CHCHC adsorbed on Ir(211) / rev-vdW-DF2 / shortest C–Ir bond length between adsorbate and surface 2.00 Å / longest C-C bond length in the adsorbate 1.45 Å / r(C–H) within the adsorbate 1.10 Å